DFT results

Formula & Case & Theory & Remark & ¹⁷O quadrupole coupling constant (C_Q) [MHz] & EFG asymmetry parameter η \\
\hline
amorphous InGaZnO4 (cooled at 270 K/ps) & O atom (bonded to 1 Ga and 2 Zn; to 1 In, 1 Ga and 2 Zn without the defect; 2.66 Å from the defect) at an O vacancy holding one H (charge -1; as H on metal; the missing O was bonded to 2 In and 2 Ga; nearest metals Ga at 1.8 Å, Ga at 2.3 Å, In at 2.5 Å, Zn at 3.4 Å and In at 3.5 Å) & r2SCAN & such values missed their lab check; a learned potential made the glass; the structure isn't a minimum in HSE06; it may ionize in a larger cell; metals trap two of the electrons, and in HSE06 such forms are almost never as stable as charge +1; includes a lasting rearrangement of the glass; the sign means little, as η is near 1 & 5.35 & 0.97 \\